Calculated properties

## lone Na adatom on the dehydroxylated, siloxane-reconstructed α-quartz SiO2(0001) surface
rev-vdW-DF2 results
remark: the same calculation in r2SCAN+rVV10 missed its lab check on metal adatoms
adsorption energy from the free atom (negative if bound): -0.274 eV

## titanium adatom on tungsten (100)
r2SCAN+rVV10 results
remark: this method missed its lab check on metal adatoms; the program warned about an electronic state; the slab's magnetism may be an artefact
adsorption energy from the free atom (negative if bound): -5.545 eV

## isolated Ga adatom on graphene
r2SCAN+rVV10 results
remark: this method missed its lab check on metal adatoms
adsorption energy from the free atom (negative if bound): -0.918 eV

## a single Mo adatom on Al(111) with Ag in a quarter of its top layer
GGA-PBEsol results
remark: the same calculation in r2SCAN+rVV10 missed its lab check on metal adatoms; the adatom is metastable, as it's lower once it enters or rearranges the surface; functionals disagree on its spin; the added element's arrangement is assumed
adsorption energy from the free atom (negative if bound): -3.156 eV

## isolated W adatom on Cu(100) covered with 0.25 ML of S
GGA-PBEsol results
remark: the same calculation in r2SCAN+rVV10 missed its lab check on metal adatoms; the adatom is metastable, as it's lower once it enters or rearranges the surface; the added element's arrangement is assumed
adsorption energy from the free atom (negative if bound): -5.521 eV

## single P adatom on a MoSe2 monolayer
HSE06+D3(BJ)//r2SCAN+rVV10 results
remark: not checked against measurements
adsorption energy from the free atom (negative if bound): -0.669 eV

## a single Ir adatom on Ag(111) under 3% of biaxial tension
RPBE results
remark: the same calculation in r2SCAN+rVV10 missed its lab check on metal adatoms; functionals disagree on its spin
adsorption energy from the free atom (negative if bound): -2.775 eV

## single Ta adatom on a WS2 monolayer
r2SCAN+rVV10 results
remark: this method missed its lab check on metal adatoms; the adatom is metastable, as it's lower once it enters or rearranges the surface
adsorption energy from the free atom (negative if bound): -2.349 eV

## a single Re adatom on Rh(100)
RPBE results
remark: the same calculation in r2SCAN+rVV10 missed its lab check on metal adatoms; the adatom is metastable, as it's lower once it enters or rearranges the surface
adsorption energy from the free atom (negative if bound): -5.551 eV

## a single Zr adatom on Zn(0001)
RPBE results
remark: the same calculation in r2SCAN+rVV10 missed its lab check on metal adatoms
adsorption energy from the free atom (negative if bound): -3.633 eV

## a single Zn adatom on monolayer 1T-SnS2
GGA-PBEsol results
remark: the same calculation in r2SCAN+rVV10 missed its lab check on metal adatoms
adsorption energy from the free atom (negative if bound): -1.258 eV

## Pb/1T-ZrS2 monolayer (single adatom)
r2SCAN+rVV10 results
remark: this method missed its lab check on metal adatoms; may depend on the cell and k-mesh
adsorption energy from the free atom (negative if bound): -2.374 eV